We ran r2SCAN on tetragonal Mg3Pd2Au (P4/mmm, #123) and found that its interband ε2 (0.5 eV) is 57, its interband ε2 (0.75 eV) is 32, its interband ε2 (1 eV) is 19, its interband ε2 (1.25 eV) is 10, its interband ε2 (1.5 eV) is 6.4 and its interband ε2 (2 eV) is 7.3.
When monoclinic Ce2SnBr8 (C2/m, #12) is calculated with r2SCAN+rVV10, the field gradient Vzz (Sn) is 6.21 ×10²¹ V/m² and the field gradient's asymmetry (Sn) is 0.11.
We ran r2SCAN on orthorhombic CaFe2Al (Pmma, #51) and found that its electrons per atom (filled shells, Fe 3d) is 6.8, its band centre from the Fermi level (filled shells, Fe 3d) is -2.41 eV, its electrons per atom (filled shells, Al 3p) is 2.8 and its band centre from the Fermi level (filled shells, Al 3p) is -2.12 eV.
When triclinic Tl2SiSeS2 (P-1, #2) is calculated with r2SCAN + spin-orbit coupling, the valence spin splitting is 0.00 meV, the valence spin splitting coefficient α is 0.00 eV Å, the conduction spin splitting is 0.00 meV and the conduction spin splitting coefficient α is 0.00 eV Å.